GGA-PBEsol run on Nb8Cu (space group I4/mmm, tetragonal) finished: elastic constant C33 = 255.5 GPa, elastic constant C44 = 44.72 GPa, Poisson's ratio (Hill average) = 0.407, longitudinal speed of sound in a polycrystal = 5.115 km/s, transverse speed of sound in a polycrystal = 2.024 km/s, elastic Debye temperature = 265.9 K
rVV10 run on HfZr2S3Se3 (space group P3m1, trigonal) finished: elastic constant C33 = 42.94 GPa, elastic constant C44 = 10.29 GPa, Poisson's ratio (Hill average) = 0.241, hole mass (harmonic mean over directions) = 0.322 m_e
HSE12 run on Y3Sc2InN6 (space group P4/mmm, tetragonal) finished: elastic constant C33 = 353.4 GPa, elastic constant C44 = 144.1 GPa, Poisson's ratio (Hill average) = 0.208, longitudinal speed of sound in a polycrystal = 7.948 km/s, transverse speed of sound in a polycrystal = 4.824 km/s, elastic Debye temperature = 672.1 K
GGA-PBEsol run on K6O2Se (space group P-31m) finished: elastic constant C33 = 21.19 GPa, elastic constant C44 = 9.39 GPa, Poisson's ratio (Hill average) = 0.310, longitudinal speed of sound in a polycrystal = 3.582 km/s, transverse speed of sound in a polycrystal = 1.880 km/s, elastic Debye temperature = 198.6 K